Relaxed structures from a DFT study of the etch step (*O)SiF3 + ClF3(g) → *OClF2 + SiF4(g) (ClF3 breaking the last Si-O back bond; once the site has reacted with 2 HF) on α-cristobalite SiO2(101) with 4.9 single silanols per nm²

They can include metastable forms, forms that only their symmetry keeps from distorting, and reference structures, such as a clean host or a free molecule. Many lattices were held, and may come from another functional. Learned potentials proposed many of the starting structures, and made any amorphous part.

A slab (1 Cl, 2 F, 17 H, 63 O and 31 Si atoms), relaxed in r2SCAN+rVV10 with the first 40 atoms held:
114
Lattice="12.8567 0 0 -2.0524 12.6918 0 0 0 25" pbc="T T F"
H 7.08 2.814 6
H 3.353 5.987 6
H -0.375 9.16 6
H 8.755 12.333 6
H 1.73 0.184 6.474
H 10.859 3.357 6.474
H 7.132 6.53 6.474
H 3.405 9.703 6.474
O 5.86 1.102 7.332
O 2.133 4.275 7.332
O 11.262 7.448 7.332
O 7.535 10.621 7.332
Si 6.589 2.542 7.355
Si 2.862 5.715 7.355
Si -0.866 8.888 7.355
Si 8.264 12.061 7.355
Si 2.254 0.295 7.843
O 9.267 0.518 7.774
Si 11.383 3.467 7.843
O 5.539 3.691 7.774
Si 7.656 6.64 7.843
O 1.812 6.864 7.774
Si 3.929 9.813 7.843
O 10.941 10.037 7.774
O 0 2.816 7.898
O 9.129 5.989 7.898
O 5.402 9.162 7.898
O 1.675 12.335 7.898
Si 5.232 0.017 8.345
O 2.383 1.84 8.29
Si 1.505 3.19 8.345
O 11.512 5.013 8.29
Si 10.634 6.363 8.345
O 7.785 8.186 8.29
Si 6.907 9.536 8.345
O 4.058 11.358 8.29
O 7.806 2.577 8.414
O 4.078 5.75 8.414
O 0.351 8.923 8.414
O 9.481 12.096 8.414
Si 9.107 1.721 8.84
Si 5.374 4.892 8.85
O 10.408 2.675 8.868
O 6.683 5.839 8.864
Si 1.653 8.067 8.852
O 2.955 9.022 8.864
Si 10.778 11.238 8.851
O -0.773 12.19 8.865
O 5.266 0.638 9.837
O 1.528 3.858 9.811
O 10.688 6.999 9.826
O 6.908 10.172 9.825
O 5.15 4.296 10.333
O 8.967 1.143 10.362
O 1.464 7.507 10.353
O 10.547 10.684 10.35
Si 4.531 0.435 11.258
O 0.096 2.214 11.252
Si 0.878 3.638 11.264
O 9.042 5.565 11.276
Si 10.014 6.861 11.281
O 5.641 8.372 11.261
Si 6.25 9.881 11.271
O 1.687 11.714 11.268
O 3.448 1.628 11.471
O 5.106 10.993 11.526
O -0.152 4.83 11.597
O 9.105 8.156 11.569
Si 9.56 1.552 11.797
Si 5.665 4.437 11.86
Si 1.96 7.718 11.883
Si 11.064 10.903 11.868
O 9.658 3.133 11.995
O 7.158 3.813 11.988
O -0.352 10.202 12.047
O 3.435 7.101 12.086
O 10.921 0.843 12.232
O -1.607 12.473 12.212
H 6.493 0.715 12.335
Si 8.648 4.376 12.285
O 5.769 5.976 12.315
O 2.052 9.283 12.288
Si 12.509 1.167 12.407
O 2.05 3.66 12.379
O 11.155 6.764 12.421
Si 4.994 7.395 12.388
O 7.419 10.014 12.388
Si 1.178 10.635 12.354
H 4.881 11.179 12.446
O 5.562 0.529 12.505
Si 3.318 2.7 12.683
O 8.328 0.921 12.808
O 4.655 3.602 12.809
Si -0.35 5.933 12.776
O 0.896 6.962 12.832
Si 8.761 9.201 12.755
O 9.997 10.243 12.89
O 8.832 4.942 13.794
O 1.324 11.369 13.807
O -0.093 1.817 13.872
O 5.137 8.065 13.856
O 2.932 1.93 14.07
O 8.431 8.427 14.148
H 3.341 1.066 14.213
H 0.836 1.852 14.159
O -0.484 5.227 14.223
H 6.033 8.223 14.183
F 5.831 11.728 14.209
H -0.611 4.273 14.255
H 8.912 7.616 14.345
Cl 8.596 0.614 14.377
H 8.942 4.267 14.475
F 9.315 2.239 14.632
H 1.377 10.806 14.584

A slab (1 Cl, 2 F, 17 H, 63 O and 31 Si atoms), relaxed in r2SCAN+rVV10 with the first 40 atoms held:
114
Lattice="12.8567 0 0 -2.0524 12.6918 0 0 0 25" pbc="T T F"
H 7.08 2.814 6
H 3.353 5.987 6
H -0.375 9.16 6
H 8.755 12.333 6
H 1.73 0.184 6.474
H 10.859 3.357 6.474
H 7.132 6.53 6.474
H 3.405 9.703 6.474
O 5.86 1.102 7.332
O 2.133 4.275 7.332
O 11.262 7.448 7.332
O 7.535 10.621 7.332
Si 6.589 2.542 7.355
Si 2.862 5.715 7.355
Si -0.866 8.888 7.355
Si 8.264 12.061 7.355
Si 2.254 0.295 7.843
O 9.267 0.518 7.774
Si 11.383 3.467 7.843
O 5.539 3.691 7.774
Si 7.656 6.64 7.843
O 1.812 6.864 7.774
Si 3.929 9.813 7.843
O 10.941 10.037 7.774
O 0 2.816 7.898
O 9.129 5.989 7.898
O 5.402 9.162 7.898
O 1.675 12.335 7.898
Si 5.232 0.017 8.345
O 2.383 1.84 8.29
Si 1.505 3.19 8.345
O 11.512 5.013 8.29
Si 10.634 6.363 8.345
O 7.785 8.186 8.29
Si 6.907 9.536 8.345
O 4.058 11.358 8.29
O 7.806 2.577 8.414
O 4.078 5.75 8.414
O 0.351 8.923 8.414
O 9.481 12.096 8.414
Si 9.1 1.72 8.839
Si 5.381 4.894 8.85
Si 1.652 8.066 8.849
O 10.41 2.667 8.869
O 6.683 5.847 8.862
O 2.954 9.02 8.866
Si 10.778 11.238 8.85
O -0.776 12.194 8.865
O 1.542 3.84 9.823
O 10.673 7.044 9.808
O 6.944 10.164 9.821
O 5.238 0.621 9.852
O 8.893 1.147 10.349
O 5.218 4.296 10.34
O 1.455 7.477 10.341
O 10.56 10.675 10.349
O 9.141 5.483 11.218
Si 6.215 9.943 11.248
O 1.588 11.714 11.226
Si 4.489 0.409 11.263
O 0.162 2.18 11.288
Si 0.913 3.616 11.286
Si 9.992 6.858 11.252
O 5.59 8.441 11.256
O 5.056 11.034 11.384
O 3.477 1.655 11.529
O -0.132 4.807 11.605
O 9.017 8.095 11.59
Si 9.545 1.486 11.772
Si 5.729 4.49 11.866
Si 1.966 7.691 11.863
Si 11.056 10.87 11.876
O 10.926 0.721 12.014
O 9.691 3.058 12.028
O 7.216 3.885 12.086
O 3.439 7.079 12.074
O -0.372 10.153 12.092
H 4.887 11.634 12.121
O 2.045 9.261 12.239
O -1.595 12.434 12.246
Si 8.742 4.352 12.304
O 5.817 6.045 12.268
Si 1.164 10.608 12.326
Si 12.469 1.108 12.362
O 2.07 3.658 12.418
O 11.159 6.805 12.375
Si 4.99 7.431 12.373
O 7.383 10.065 12.375
O 5.602 0.382 12.456
Si 3.386 2.753 12.728
Si -0.373 5.948 12.732
Si 8.696 9.198 12.736
O 4.699 3.683 12.807
O 0.916 6.919 12.83
O 8.399 0.863 12.868
O 9.965 10.2 12.866
H 5.229 0.276 13.341
O -0.254 1.747 13.85
O 8.987 4.917 13.807
O 1.396 11.333 13.772
O 5.109 8.069 13.856
H 9.896 4.869 14.137
O 8.334 8.462 14.144
O 3.281 2.034 14.178
O -0.737 5.254 14.163
H 5.998 8.274 14.175
F 5.664 11.688 14.174
Cl 8.818 0.318 14.321
H 2.509 1.485 14.345
H 8.754 7.616 14.335
H 11.773 1.727 14.356
H -0.163 4.539 14.457
H 1.498 10.765 14.54
F 9.977 1.715 14.597

A slab (1 Cl, 2 F, 17 H, 63 O and 31 Si atoms), relaxed in r2SCAN+rVV10 with the first 40 atoms held:
114
Lattice="12.8567 0 0 -2.0524 12.6918 0 0 0 25" pbc="T T F"
H 7.08 2.814 6
H 3.353 5.987 6
H -0.375 9.16 6
H 8.755 12.333 6
H 1.73 0.184 6.474
H 10.859 3.357 6.474
H 7.132 6.53 6.474
H 3.405 9.703 6.474
O 5.86 1.102 7.332
O 2.133 4.275 7.332
O 11.262 7.448 7.332
O 7.535 10.621 7.332
Si 6.589 2.542 7.355
Si 2.862 5.715 7.355
Si -0.866 8.888 7.355
Si 8.264 12.061 7.355
Si 2.254 0.295 7.843
O 9.267 0.518 7.774
Si 11.383 3.467 7.843
O 5.539 3.691 7.774
Si 7.656 6.64 7.843
O 1.812 6.864 7.774
Si 3.929 9.813 7.843
O 10.941 10.037 7.774
O 0 2.816 7.898
O 9.129 5.989 7.898
O 5.402 9.162 7.898
O 1.675 12.335 7.898
Si 5.232 0.017 8.345
O 2.383 1.84 8.29
Si 1.505 3.19 8.345
O 11.512 5.013 8.29
Si 10.634 6.363 8.345
O 7.785 8.186 8.29
Si 6.907 9.536 8.345
O 4.058 11.358 8.29
O 7.806 2.577 8.414
O 4.078 5.75 8.414
O 0.351 8.923 8.414
O 9.481 12.096 8.414
Si 9.106 1.722 8.843
Si 1.651 8.066 8.849
Si 10.781 11.238 8.848
O 10.409 2.674 8.869
Si 5.375 4.893 8.851
O 6.684 5.839 8.864
O 2.956 9.018 8.864
O -0.775 12.195 8.864
O 5.275 0.65 9.833
O 1.503 3.853 9.815
O 10.685 7.008 9.821
O 6.919 10.148 9.838
O 5.15 4.308 10.338
O 1.445 7.494 10.342
O 10.579 10.66 10.342
O 8.951 1.158 10.368
Si 4.515 0.408 11.235
O 9.082 5.507 11.249
O 5.657 8.31 11.241
O 1.701 11.67 11.178
O 0.075 2.231 11.291
Si 0.868 3.647 11.282
Si 10.006 6.838 11.267
Si 6.256 9.824 11.276
O 3.422 1.587 11.47
O -0.149 4.849 11.628
O 9.062 8.111 11.562
O 5.111 10.921 11.573
Si 9.546 1.512 11.818
Si 5.662 4.413 11.869
Si 1.967 7.705 11.861
Si -1.759 10.903 11.855
O 7.162 3.808 11.988
O 3.43 7.049 12.032
O 9.645 3.085 12.086
O -0.321 10.217 12.089
O 10.917 0.785 12.188
O 2.098 9.273 12.236
O -1.594 12.474 12.175
Si 8.654 4.352 12.297
Si 1.224 10.625 12.322
H 6.466 0.581 12.362
Si 12.492 1.147 12.413
O 2.064 3.659 12.369
O 5.763 5.945 12.37
O 11.145 6.781 12.41
Si 4.975 7.361 12.371
O 7.403 9.924 12.429
O 5.518 0.485 12.508
H 5.025 11.16 12.509
Si 3.306 2.669 12.677
Si 8.795 9.177 12.746
O 8.321 0.827 12.801
O 4.659 3.553 12.798
Si -0.353 5.97 12.79
O 0.909 6.975 12.836
O 10.02 10.226 12.859
O 8.865 4.862 13.823
O 5.05 8.07 13.828
O 1.374 11.336 13.787
O -0.156 1.72 13.907
O 2.911 1.91 14.066
H 8.508 5.726 14.059
H 3.228 1.004 14.17
H 0.759 1.865 14.193
H 5.909 8.338 14.17
O 8.593 8.397 14.169
H 2.258 11.31 14.168
F 5.537 11.68 14.164
O -0.483 5.33 14.267
Cl 8.605 0.452 14.36
H 11.653 4.712 14.424
F 9.562 1.877 14.614
H 9.346 8.387 14.766

A slab (1 Cl, 2 F, 17 H, 63 O and 31 Si atoms), relaxed in r2SCAN+rVV10 with the first 40 atoms held:
114
Lattice="12.8567 0 0 -2.0524 12.6918 0 0 0 25" pbc="T T F"
H 7.08 2.814 6
H 3.353 5.987 6
H -0.375 9.16 6
H 8.755 12.333 6
H 1.73 0.184 6.474
H 10.859 3.357 6.474
H 7.132 6.53 6.474
H 3.405 9.703 6.474
O 5.86 1.102 7.332
O 2.133 4.275 7.332
O 11.262 7.448 7.332
O 7.535 10.621 7.332
Si 6.589 2.542 7.355
Si 2.862 5.715 7.355
Si -0.866 8.888 7.355
Si 8.264 12.061 7.355
Si 2.254 0.294 7.843
O 9.266 0.518 7.774
Si 11.383 3.467 7.843
O 5.539 3.691 7.774
Si 7.656 6.64 7.843
O 1.812 6.864 7.774
Si 3.929 9.813 7.843
O 10.942 10.037 7.774
O 0 2.816 7.898
O 9.129 5.989 7.898
O 5.402 9.162 7.898
O 1.675 12.335 7.898
Si 5.232 0.017 8.345
O 2.383 1.84 8.29
Si 1.505 3.19 8.345
O 11.512 5.013 8.29
Si 10.634 6.363 8.345
O 7.785 8.186 8.29
Si 6.907 9.536 8.345
O 4.058 11.358 8.29
O 7.806 2.577 8.414
O 4.078 5.75 8.414
O 0.351 8.923 8.414
O 9.48 12.096 8.414
Si 9.107 1.722 8.845
Si 10.777 11.237 8.85
O 10.41 2.671 8.869
Si 5.378 4.893 8.852
O 6.679 5.848 8.861
Si 1.651 8.066 8.855
O 2.954 9.022 8.865
O -0.775 12.19 8.865
O 1.535 3.871 9.805
O 10.664 7.051 9.804
O 6.939 10.157 9.828
O 5.276 0.593 9.859
O 5.197 4.295 10.339
O 10.535 10.671 10.34
O 8.947 1.131 10.363
O 1.454 7.5 10.355
H 5.34 11.995 10.905
O 0.094 2.24 11.236
O 9.028 5.576 11.201
Si 9.944 6.908 11.236
Si 4.508 0.452 11.283
Si 0.866 3.665 11.252
Si 6.199 9.996 11.259
O 1.615 11.753 11.272
O 5.434 8.576 11.353
O 5.113 11.197 11.399
O 3.511 1.724 11.456
O 9.007 8.181 11.543
O -0.166 4.868 11.559
Si 9.538 1.573 11.809
O 9.636 3.162 11.938
Si 5.67 4.534 11.872
Si 1.908 7.727 11.896
Si 11.031 10.908 11.861
O 7.154 3.941 12.122
O -0.392 10.202 12.067
O 10.922 0.869 12.184
O 5.756 6.107 12.207
O 3.368 7.103 12.158
O -1.626 12.48 12.174
Si 8.68 4.429 12.29
O 2.006 9.298 12.267
Si 12.503 1.182 12.384
O 2.023 3.697 12.384
O 11.092 6.827 12.375
Si 4.917 7.473 12.431
O 7.358 10.094 12.388
Si 1.135 10.653 12.358
O 5.501 0.568 12.551
Si 3.331 2.782 12.676
Si -0.437 5.968 12.721
Si 8.687 9.239 12.732
H 4.084 12.552 12.732
O 8.329 0.933 12.799
O 4.622 3.745 12.819
O 0.829 6.969 12.839
O 9.945 10.253 12.867
O -0.055 1.808 13.85
O 8.955 4.994 13.784
O 1.302 11.357 13.819
O 5.087 8.026 13.94
H 0.877 1.785 14.126
O 2.966 1.991 14.056
H 9.848 4.871 14.139
O -0.8 5.224 14.124
O 8.339 8.463 14.118
H 3.467 1.183 14.23
H 5.979 8.251 14.234
F 5.499 11.925 14.247
H -0.342 4.403 14.336
H 8.768 7.618 14.292
Cl 8.604 0.621 14.37
F 9.655 2.045 14.512
H 1.41 10.779 14.579

A slab (1 Cl, 2 F, 17 H, 63 O and 31 Si atoms), relaxed in r2SCAN+rVV10 with the first 40 atoms held:
114
Lattice="12.8567 0 0 -2.0524 12.6918 0 0 0 25" pbc="T T F"
H 7.08 2.814 6
H 3.353 5.987 6
H -0.375 9.16 6
H 8.755 12.333 6
H 1.73 0.184 6.474
H 10.859 3.357 6.474
H 7.132 6.53 6.474
H 3.405 9.703 6.474
O 5.86 1.102 7.332
O 2.133 4.275 7.332
O 11.262 7.448 7.332
O 7.535 10.621 7.332
Si 6.589 2.542 7.355
Si 2.862 5.715 7.355
Si -0.866 8.888 7.355
Si 8.264 12.061 7.355
Si 2.254 0.295 7.843
O 9.267 0.518 7.774
Si 11.383 3.467 7.843
O 5.539 3.691 7.774
Si 7.656 6.64 7.843
O 1.812 6.864 7.774
Si 3.929 9.813 7.843
O 10.941 10.037 7.774
O 0 2.816 7.898
O 9.129 5.989 7.898
O 5.402 9.162 7.898
O 1.675 12.335 7.898
Si 5.232 0.017 8.345
O 2.383 1.84 8.29
Si 1.505 3.19 8.345
O 11.512 5.013 8.29
Si 10.634 6.363 8.345
O 7.785 8.186 8.29
Si 6.907 9.536 8.345
O 4.058 11.358 8.29
O 7.806 2.577 8.414
O 4.078 5.75 8.414
O 0.351 8.923 8.414
O 9.481 12.096 8.414
Si 9.109 1.724 8.842
O 10.408 2.677 8.868
Si 5.378 4.893 8.855
O 6.68 5.847 8.863
Si 1.65 8.065 8.855
O 2.954 9.02 8.864
Si 10.779 11.237 8.851
O -0.774 12.192 8.863
O 1.512 3.856 9.812
O 10.641 7.025 9.816
O 6.94 10.149 9.832
O 5.292 0.603 9.859
O 8.925 1.132 10.342
O 5.19 4.304 10.345
O 10.559 10.664 10.343
O 1.448 7.496 10.351
H 5.237 11.877 10.984
O 0.021 2.233 11.23
Si 0.82 3.644 11.248
O 9.063 5.481 11.231
Si 9.928 6.852 11.248
Si 6.198 9.909 11.247
Si 4.51 0.457 11.275
O 5.495 8.459 11.301
O 1.665 11.732 11.268
O 3.435 1.672 11.435
O 5.074 11.055 11.461
O -0.196 4.861 11.557
O 8.962 8.109 11.554
Si 9.43 1.47 11.848
Si 5.633 4.494 11.895
Si 1.903 7.722 11.893
Si 11.027 10.91 11.875
O 9.557 3.052 12.1
O 7.117 3.902 12.147
O 3.364 7.095 12.146
O -0.38 10.257 12.123
O 10.858 0.817 12.192
O -1.675 12.485 12.194
Si 8.647 4.372 12.343
O 5.724 6.048 12.3
O 2.011 9.292 12.255
Si 12.427 1.175 12.378
O 1.974 3.661 12.382
O 11.078 6.82 12.387
Si 4.913 7.439 12.432
O 7.343 10.039 12.399
Si 1.163 10.659 12.377
H 6.45 0.664 12.544
O 5.481 0.593 12.559
Si 3.272 2.728 12.663
Si -0.446 5.963 12.722
Si 8.687 9.183 12.742
O 8.278 0.756 12.788
O 4.574 3.677 12.802
O 0.824 6.957 12.83
O 9.935 10.209 12.844
O -0.156 1.823 13.843
O 8.909 4.978 13.828
O 5.07 8.088 13.904
O 1.314 11.317 13.862
O 2.887 1.943 14.041
Cl 6.684 12.231 14.023
H 0.768 1.787 14.14
H 9.828 4.959 14.135
O -0.812 5.22 14.126
O 8.345 8.421 14.132
H 3.334 1.105 14.214
H 5.96 8.249 14.242
H -0.352 4.401 14.34
H 8.764 7.572 14.313
H 2.167 11.197 14.289
F 8.653 0.712 15.153
F 7.074 11.129 15.309
